crystal; symmetry; case; theory; formation enthalpy [eV/atom]
Al2BeS4; Fd-3m, cubic; -; HSEsol; -1.24
Al4CoNbZn; P4/mmm, tetragonal; no spin; DFT-r2SCAN; -0.38